* Pd6PtCu5 [Cmmm]: r²SCAN average volume per atom 14 A^3/atom
* Ge1 Hf1 Rh1 [No. 189]: r²SCAN Hf 5d PDOS at E<sub>F</sub> (states/eV/Hf atom) 0.71, Rh 4d PDOS at E<sub>F</sub> (states/eV/Rh atom) 0.68, Ge 4s PDOS at E<sub>F</sub> (states/eV/Ge atom) 0.026, Ge 4p PDOS at E<sub>F</sub> (states/eV/Ge atom) 0.20
* cobalt(II) telluride (CoTe) [No. 194]: r²SCAN (remark: With all its spins parallel, the crystal lies 9.5 meV per spin above this order in r2SCAN, which is far less than in the model. So its spins don't follow the model, and none of these values can be relied on) mean Co spin magnetic moment including the spin polarization it induces 1.42 μ_B
* C<sub>16</sub>H<sub>13</sub>Cl<sub>2</sub>P [No. 2]: r2SCAN+rVV10 CBM effective mass 3.50 m₀
* Bi3MnSe6 [R3]: r2SCAN+rVV10 Bi 6s PDOS per atom integrated over occupied states 2.0, occupied Bi 6s band centre relative to E<sub>F</sub> -10.54 eV, Bi 6p PDOS per atom integrated over occupied states 2.3, Mn 3d PDOS per atom integrated over occupied states 5.3, occupied Mn 3d band centre relative to E<sub>F</sub> -3.27 eV, Se 4p PDOS per atom integrated over occupied states 4.6
* O6 Ta1 W1 [No. 225]: r²SCAN tantalum electric field gradient (V<sub>zz</sub>) 0.00 ×10²¹ V/m², tungsten electric field gradient (V<sub>zz</sub>) 0.00 ×10²¹ V/m², oxygen electric field gradient (V<sub>zz</sub>) 0.26 ×10²¹ V/m², asymmetry parameter of the electric field gradient at O 0.00, magnitude of the O quadrupole coupling constant 0.159 MHz, highest NQR transition frequency for O 0.048 MHz
* La2RhPt3Zn4 [P-4m2]: r²SCAN calculated bandgap 0.0 eV
* C6H9NO3 [Pca21]: r2SCAN+rVV10 E<sub>f</sub> -0.4 eV per atom